At the PBEsol level, Mo2N (R-3m) (at 2 GPa) shows a lowest zone-center optical phonon frequency (negative if imaginary) of 142.3 cm-1.
According to PBEsol, ordered SrTe0.25Se0.75 (Pmmm, orthorhombic) has a lowest zone-center optical phonon frequency (negative if imaginary) of 57.47 cm-1, an average high-frequency dielectric constant of 5.630 and a polarization-averaged long-wavelength refractive index of 2.373.
According to PBEsol, niobium monoselenide (NbSe) (P-6m2, hexagonal) (fixed NbS cell) has a lowest zone-center optical phonon frequency (negative if imaginary) of 324.8 cm-1.
According to SOGGA, AlGa2InAs4 (Pmm2, orthorhombic) (+2.4% (100) biaxial strain) has a lowest zone-center optical phonon frequency (negative if imaginary) of 51.22 cm-1.
According to r2SCAN, SnCaAg2S4 (I-42m, tetragonal) has a lowest zone-center optical phonon frequency (negative if imaginary) of 33.60 cm-1.
At the PBEsol level, Mg2CdSTe2 (C222, orthorhombic) shows a lowest zone-center optical phonon frequency (negative if imaginary) of 14.40 cm-1.
According to MACE-MPA-0 (machine-learned potential), ZrFeRhGa (F-43m) (+1.5% biaxial strain in the (001) plane) has a lowest zone-center optical phonon frequency (negative if imaginary) of 146.8 cm-1.
At the PET-OMAD-S (machine-learned potential) level, AlGa2B2Sb5 (R3m, rhombohedral) shows a lowest zone-center optical phonon frequency (negative if imaginary) of 31.38 cm-1.
According to r2SCAN, Ga2SSeTe (Cm, monoclinic) has a lowest zone-center optical phonon frequency (negative if imaginary) of 52.34 cm-1, a Tr(κ_L)/3 at 300 K of 6.471 W/(m K) and an average lattice thermal conductivity of the isotopically pure crystal at 300 K of 6.641 W/(m K).
At the AM05 level, Al2PdPt (Fm-3m, cubic) shows a lowest zone-center optical phonon frequency (negative if imaginary) of 107.8 cm-1.
At the rVV10 level, Sn3S5Se (P31m, trigonal) (-0.75% (0001) biaxial strain) shows a lowest zone-center optical phonon frequency (negative if imaginary) of 60.49 cm-1.
At the r2SCAN level, InPbAgS3 (Cm, monoclinic) shows a lowest zone-center optical phonon frequency (negative if imaginary) of 29.62 cm-1.
At the HSE06 level, Zr2S (P63/mmc, hexagonal) shows a lowest zone-center optical phonon frequency (negative if imaginary) of 90.52 cm-1.
At the HSE12s level, IrLiRb2Cl6 (I4/m, tetragonal) (remark: doubtful) shows a lowest zone-center optical phonon frequency (negative if imaginary) of 19.46 cm-1.
According to PBEsol, Ca4SbCl5 (Immm) has a lowest zone-center optical phonon frequency (negative if imaginary) of 45.93 cm-1.
At the PBEsol level, Ni4AuSn3 (P4/mmm) shows a lowest zone-center optical phonon frequency (negative if imaginary) of -28.10 cm-1.
According to r2SCAN, NbTaHfC2 (Imm2, orthorhombic) (-2% (001) biaxial strain) has a lowest zone-center optical phonon frequency (negative if imaginary) of 127.8 cm-1.
At the PBEsol level, SnPbZnMgS4 (P2/m, monoclinic) (-1.2% strain applied along the [010] axis) shows a lowest zone-center optical phonon frequency (negative if imaginary) of 33.78 cm-1.
At the SevenNet-0 (machine-learned potential) level, Pt2LaCaAs2 (P-3m1, trigonal) shows a lowest zone-center optical phonon frequency (negative if imaginary) of 45.55 cm-1.
According to optB88-vdW, Cu5Sr (F-43m, cubic) has a lowest zone-center optical phonon frequency (negative if imaginary) of 60.78 cm-1.
According to r2SCAN+D3(BJ)-ATM, Rh2O3(II)-type diindium trioxide (+4.5% (001) biaxial strain) has a lowest zone-center optical phonon frequency (negative if imaginary) of 95.32 cm-1.
At the PET-MAD-S 1.6 (machine-learned potential) level, In4AlP5 (Imm2) shows a lowest zone-center optical phonon frequency (negative if imaginary) of 56.21 cm-1, a Tr(κ_L)/3 at 300 K of 24.95 W/(m K) and an average lattice thermal conductivity of the isotopically pure crystal at 300 K of 25.03 W/(m K).
According to r2SCAN+D3(BJ), TiSnPtS6 (R3) (-1.2% biaxial strain in the (0001) plane) has a lowest zone-center optical phonon frequency (negative if imaginary) of -62.44 cm-1.
According to PBEsol, Zn3CdSe2Te2 (R3m, rhombohedral) has a lowest zone-center optical phonon frequency (negative if imaginary) of 27.31 cm-1.
At the r2SCAN level, Ga2NiRh3 (P-3m1, trigonal) shows a lowest zone-center optical phonon frequency (negative if imaginary) of 135.9 cm-1.
According to r2SCAN, SnTaV2 (Cmcm, orthorhombic) (under biaxial strain of -2.25% in the (001) plane, other dimensions fixed) has a lowest zone-center optical phonon frequency (negative if imaginary) of 93.39 cm-1.
At the PBEsol level, monoclinic lanthanum disulphide shows a lowest zone-center optical phonon frequency (negative if imaginary) of 70.20 cm-1, a Tr(κ_L)/3 at 300 K of 3.725 W/(m K) and an average lattice thermal conductivity of the isotopically pure crystal at 300 K of 3.736 W/(m K).
According to PET-OMAD-S (machine-learned potential), CuMo2Nb (Ama2, orthorhombic) has a lowest zone-center optical phonon frequency (negative if imaginary) of 75.65 cm-1.
According to r2SCAN, Hf3Ru2Au (P4/mmm) (on the lattice of Hf3Ru2Cu) has a lowest zone-center optical phonon frequency (negative if imaginary) of 59.49 cm-1.
At the r2SCAN level, ZnNiBaBr6 (P312, trigonal) shows a lowest zone-center optical phonon frequency (negative if imaginary) of 42.57 cm-1.
According to PET-OMat-S (machine-learned potential), zinc monoselenide (ZnSe) (R3m, rhombohedral) (-1% (0001) biaxial strain) has a lowest zone-center optical phonon frequency (negative if imaginary) of 42.17 cm-1.
According to HISS, RhW2 (Fd-3m, cubic) has a lowest zone-center optical phonon frequency (negative if imaginary) of 52.81 cm-1.